Calculated properties

When an O atom (bonded to 1 Ga and 3 Zn; to 2 Ga and 2 Zn without the defect; 3.44 Å from the defect) at interstitial H (charge -1; as a hydroxyl; nearest metals In at 2.5 Å, Ga at 2.6 Å, In at 2.8 Å, In at 2.8 Å and Zn at 2.9 Å) in low-density amorphous structure of InGaZnO₄ at 5.53 grams per cubic centimetre is calculated with HSE06 on r2SCAN geometries (remark: such values missed their lab check; a learned potential made the glass; it may ionize in a larger cell; metals trap two of the electrons, and in HSE06 such forms are almost never as stable as charge +1), the quadrupole coupling C_Q of ¹⁷O is -2.21 MHz.